First-principles data

[rev-vdW-DF2] unmodified NiAl (110) surface, ordered monolayer of the carboxylic acid C12H25NO2 (R-COOH → RCOO* + ½ H2, R = 11-aminoundecyl), Γ = 4.33 molecules nm⁻², 1/cell (remark: this kind of calculation missed its lab check): ML thickness (top atom of uncoated substrate to top atom of film, leaving out H) = 14.0 Å
[harmonic transition-state theory on RPBE//rev-vdW-DF2] the reaction Rh(CH2CHCH2)(CO)2* → Rh(CH2CHCH2)(CO)* + CO* on Rh(211) precovered with 7.5 NH per nm², 1.07 nm² cell (remark: the layer rearranges into a higher form than its reference, and a lower one may exist; an earlier saddle may be higher; may be too fast, as any rise to the separated fragments isn't counted): lg(k_fwd/s⁻¹) at 200 °C = 12.3, lg(k_fwd/s⁻¹) at 300 °C = 12.4, lg(k_fwd/s⁻¹) at 400 °C = 12.4, log10 of the reactive uptake coefficient at 300 °C, excluding site blocking by the layer = -7.7
[optB86b-vdW on r2SCAN geometries] titanium disilicide (TiSi2) (space group No. 63), Ta diffusing by the vacancy mechanism, replacing titanium, paired with a titanium vacancy, with a < c < b (remark: not checked against measurements; an upper bound; activation energies built on it missed their lab check): diffusion barrier along [100] = 5.32 eV, upper bound on the migration barrier within the (010) plane = 5.64 eV, upper bound on the barrier to 3D long-range migration, Em = 7.14 eV, energy of the highest solute–vacancy exchange transition state above the lowest-energy solute–vacancy pair = 4.33 eV
[HSE] an O vacancy near the interface of HfO2/SiO2 on Si(001), 2.8 Å into the amorphous HfO2 from interface 3, the second interface of SiO2 with HfO2, at a site bonded to 4 Hf (remark: one site in one model; the defect moves or rebonds away from this site; a lower structure may be missing; this method missed its lab check): thermodynamic transition level ε(+2/0) relative to the Si valence band maximum = 0.74 eV, E_CBM(Si) − ε(+2/0) = 0.38 eV, (+2/0) charge transition level above the VBM of amorphous HfO2 = 3.96 eV, trap depth below the conduction band of amorphous HfO2, +2/0 transition = 1.59 eV, (+2/0) charge transition level above the VBM of amorphous SiO2 = 4.60 eV, trap depth below the conduction band of amorphous SiO2, +2/0 transition = 2.87 eV
[ωB97X-D3(BJ)] the gas-phase protolysis Si(CH3)2(OCH3)2 + CH3OH → Si(CH3)(OCH3)3 + CH4: reaction entropy ΔSr (298 K, 1 bar) = -19.1 J/(mol K), ΔZPE_rxn = -1.3 kJ mol⁻¹
[PBEsol on r2SCAN+rVV10 geometries] perovskite-phase SrTiO3 with Nd occupying 2 of the Sr sites and Al occupying 2 of the Ti sites in 8 formula units, one fully relaxed SQS supercell, Cm symmetry, apc ≤ bpc ≤ cpc (remark: not checked against measurements): mean Z*aa(O) = -2.97 e, mean Born effective charge Z*bb of O = -2.94 e, avg. O Born effective charge (BEC, cc component) = -2.94 e
[r2SCAN+rVV10] a shorted capacitor of polar (Pca21) Hf0.5Zr0.5O2 (111) between Rh(111) electrodes, 6 cation planes thick, ordered alloy, fcc Rh strained to fit the film, abrupt single-domain model, polarization counted from cubic fluorite, with 1/2 O added and 1/2 H added for each outermost cation at its top interface, polarized toward the top interface, at the interface that the polarization points away from (remark: not checked against measurements): O(film)–Rh(electrode) contacts per unit interface area = 11.0 per nm², closest O(film)···Rh(electrode) contact = 1.97 Å, average contact length d_avg from oxygen in the film to rhodium in the electrode = 2.18 Å, Zr(film)–Rh(electrode) contacts per unit interface area = 17.7 per nm², closest Zr(film)···Rh(electrode) contact = 2.94 Å, average contact length d_avg from zirconium in the film to rhodium in the electrode = 3.46 Å
[PBEsol (partly with r2SCAN force constants) + T-matrix and Boltzmann transport] indium gallium zinc oxide (ZnInGaO4) (space group No. 160), Al interstitial defect (Al(i)), ordered model, q = +3, n_def = 1×10²⁰ cm⁻³, without phonon-carrier scattering (remark: the same calculation in r2SCAN missed its lab check on dopants that give free carriers; the defect's scattering is probably a little low; the real, disordered material conducts heat much less well): average phonon-defect scattering rate at 0.5 THz due to force-constant changes only = 0.14 ns⁻¹, average phonon-defect scattering rate at 1 THz due to force-constant changes only = 2.9 ns⁻¹, average phonon-defect scattering rate at 1.5 THz due to force-constant changes only = 78 ns⁻¹, average phonon-defect scattering rate at 2 THz due to force-constant changes only = 120 ns⁻¹, average phonon-defect scattering rate at 3 THz due to force-constant changes only = 130 ns⁻¹, average phonon-defect scattering rate at 4 THz due to force-constant changes only = 130 ns⁻¹
[CCSD(T)//ωB97X-D3(BJ)] dissociative electron attachment to gas-phase SiCl3(OAc) producing SiCl3⁻ and OAc (remark: not checked against measurements): 0 K thermochemical limit for the reaction = 2.18 eV
[HSE06 ΔSCF on r2SCAN+rVV10 geometries] α-cristobalite SiO2(101) at a surface chlorine coverage of 4.9 nm⁻², surface Cl atom (bonded to Ga of the adsorbate; 0.7 Å above the adsorbate-free surface's top heavy atom) beside reacted GaMe3 (split into C2H6ClGa (with Cl from the slab, with no bond to the surface) and CH3 (on Si)), adsorption density 0.61 nm⁻² (remark: its lab check passed, but had no case like this; other products may be lower): Cl 2p3/2 core ionization energy (relative to the vacuum level of the surface with no adsorbate, calibrated using one experimental peak) = 204.10 eV
[HSE06//r2SCAN+rVV10] fluorinated monoclinic ZrO2(001), with 7.5 bridging F per nm², after replacing 0.9 O per nm² by 2 F each, removal of one surface atom as ZrF4(g), surface unit cell of 1.07 nm² (remark: not checked against measurements; a rebuilt layer, which a real surface needn't reach; an upper bound): removal energy of the most easily removed site found, with surface species providing any ligands = 3.79 eV
[HSE] 4H-silicon carbide, Mg–Al complex (Mg(Si)–Al(Si)), global-minimum configuration found for each charge state (remark: the spin is unsure; the pair may not be bound; its two charges lie on unlike sites or axes; not checked against measurements): defect level E(-1/-2) − Ev, hydrostatic strain with ΔV/V₀ = -1.5% = 1.057 eV, defect level E(-1/-2) − Ev, hydrostatic strain with ΔV/V₀ = +1.5% = 1.041 eV, CTL (-1/-2) referenced to the valence band edge, -2% in-plane biaxial strain on (001) = 0.942 eV, CTL (-1/-2) referenced to the valence band edge, +2% in-plane biaxial strain on (001) = 0.965 eV, (-1/-2) charge transition level above the VBM at -1% strain under uniaxial stress along [100], most favorable defect orientation = 0.985 eV, (-1/-2) charge transition level above the VBM at +1% strain under uniaxial stress along [100], most favorable defect orientation = 1.025 eV
[HSE06 (partly with r2SCAN force constants) + T-matrix and Boltzmann transport] zinc-blende gallium phosphide (space group No. 216), Cl atom occupying a P lattice site (Cl(P)), neutral, Cl relaxed off-center, defect concentration 1 × 10²⁰ cm⁻³ (remark: the same calculation in r2SCAN missed its lab check; rough, as an atom is too loosely held to be harmonic): lattice thermal conductivity κL at 300 K for a boundary mean free path of 20 nm = 5.34 W/mK, lattice thermal conductivity κL at 300 K for a boundary mean free path of 100 nm = 9.15 W/mK, lattice thermal conductivity κL at 300 K for a boundary mean free path of 1000 nm = 13.1 W/mK
[LAK on r2SCAN geometries] amorphous Ga2O3 (a-Ga2O3), O atom (bonded to 3 Ga at 1.82 to 1.98 Å) (the lower in coupling of 2 such), no defects, quench #5 (remark: such values missed their lab check; a learned potential made the glass): electric quadrupole coupling constant C_Q of the O-17 nucleus = 4.30 MHz
[TASK on r2SCAN geometries] Pb-substituted Si3Ge (P-4m2, 4.17% of the Si sublattice, dopant concentration 1.5×10²¹ cm⁻³), ordered alloy, neutral dopant supercell, mm2 site bonded to 2 Si and 2 Ge, cell not relaxed after doping (undoped r2SCAN lattice), no spin-orbit (remark: not checked against measurements; another form is close in energy, and other methods may prefer it): energy of the electron valley a fraction 0.33 from Γ toward Z, referenced to the CBM, undoped host = 0.254 eV, doping-induced change in the energy of the electron valley at 0.33 along the Γ→Z line above the conduction band edge = -0.033 eV
[DD-PBE0 on r2SCAN geometries] Sn atom inserted into amorphous HfO2, net charge +2, Fermi energy at midgap, cell average over ground-state sites (remark: not checked against measurements; a learned potential made the glass; the glass settled further in some cells): solution energy with a gas-phase Sn atom as reference = -2.46 eV
[RPBE on r2SCAN geometries] molybdenum disilicide (MoSi2) (space group No. 139), Re atom occupying a Si lattice site (Re(Si)) (remark: not checked against measurements; may not be converged with the cell's size): dissolution energy of Re with elemental bulk Re and Si as reference states = 3.87 eV
[PBEsol on HSE06 geometries] diamond cubic Si (space group Fd-3m), Al on Si's site next to Te on Si's site, charge 0, spin 1/2, about C3v symmetry, nucleus: Al with 3 Si at 2.40 Å and 1 Te at 2.69 Å, part of the defect, 4.27 Å from the atom with the most spin (remark: the cell is far too small for this state; the isotropic part lacks core polarization): ²⁷Al isotropic hyperfine coupling constant = 6.93 MHz, axial part b of the aluminum-27 hyperfine interaction (A∥ = A_iso + 2b) = 1.35 MHz
[HSE06 ΔSCF on r2SCAN geometries] monoclinic hafnium oxide (space group No. 14), Ba–Ba complex (Ba(Hf)–Ba(Hf)), charge 0, on the O site with 3 Hf at 2.04 to 2.14 Å, atom: Hf with 8 O at 2.03 to 2.64 Å, 2.6 Å from the defect (remark: such values missed their lab check, which had only other elements; the frozen core may make Hf's shifts 10 to 20% too large): ΔEB(Hf 4f) relative to the perfect crystal = -0.07 eV
[r2SCAN with HSE06 band edges] Dy2O3 (space group Ia-3), Pb on Dy's site, on the 8a site with 6 O neighbours at a mean 2.28 Å (remark: spin-orbit coupling matters here, and is left out; a charge may not be stable; the host's gap may be too narrow; this method missed its lab check; 4f levels left out): double acceptor level (2-/-) above Ev = 5.38 eV, double acceptor level (2-/-) below Ec = 0.08 eV
[LAK on r2SCAN geometries] amorphous GaZnO_x (Ga/Zn = 1/5), Zn atom (bonded to 4 O; 3.34 Å from the defect) at interstitial H (charge +1; as a hydroxyl; nearest metals Zn at 2.5 Å, Zn at 2.6 Å, Zn at 2.6 Å, Zn at 2.7 Å and Zn at 2.7 Å) (remark: such values missed their lab check; a learned potential made the glass; includes a lasting rearrangement of the glass; the sign means little, as η is near 1): QCC C_Q for Zn-67 = -17.9 MHz
[harmonic transition-state theory on RPBE//rev-vdW-DF2] the reaction Hf(CH3)2Cp2* + H* → Hf(CH3)Cp2* + CH4* on Hf/N-terminated HfN(100) (remark: an adsorbed state has a lower form, perhaps behind a barrier; further bonds break past the saddle): log10 of the forward reaction rate per site in s⁻¹ at unit coverages and 200 °C = -9.4, log10 of the forward reaction rate per site in s⁻¹ at unit coverages and 300 °C = -5.7, log10 of the forward reaction rate per site in s⁻¹ at unit coverages and 400 °C = -3.0
[rev-vdW-DF2] HI* → H* + I*, CoSi(100), Co/Si-terminated, 6.0 I·nm⁻² pre-adsorbed, 1.17 nm² surface supercell (remark: not checked against measurements): reaction energy for separately adsorbed reactants and products = -0.12 eV
[BEEF-vdW on rev-vdW-DF2 geometries] bare rutile TiO2(110), ordered monolayer of the sulfonic acid C4H10O3S (R-SO3H → RSO3* + H*, R = butyl, H* on a surface anion), 2.61 molecules per nm², 1 per cell (remark: this kind of calculation missed its lab check; sensitive to the slab's thickness; such changes were mostly too negative): work function change upon coating (vacuum level shift, no band bending) = -1.30 eV